Sc3CuZn3Si2 in P-62m, (10-10) surface, 5.5 Å film / r2SCAN / work function Φ: 3.54 eV
HfZr$_2$Rh$_3$, (001) surface slab, thickness ≈ 15 Å, indices referred to the ordered cell / HISS / work function Φ: 4.16 eV
Au$_4$In$_2$Sb in P2$_1$/m, neutral V$_{Au}$ (7-fold site), supercell size: 28 atoms, reference: pure elements / PBEsol / formation energy: 0.76 eV
Pd3In in Pm-3m, (311) surface, 3.6 Å film / r²SCAN+SOC (remark: doubtful: it includes the strain energy of another functional's geometry) / surface formation energy: 1.55 J m-2
GeSi$_{12}$C in R3m, Ga$_{Ge}$, sublattice concentration 1/4 / PBEsol / density of states within about 0.4 eV of the Fermi energy: 0.096 states/eV per atom
TaFe in Pm-3m, (110) surface, 10.7 Å film / PBEsol / surface formation energy: 2.59 J m-2
NiCu$_2$Al$_2$, (010) surface slab, ~7 Å thick ({001} of the parent tetragonal lattice), outermost Al replaced by Ga / SG4 / calculated band gap E$_g$: 0.00 eV
Tl$_4$ZrSe$_4$ in C2/m / TM (remark: doubtful) / CBM effective mass: 0.59 m0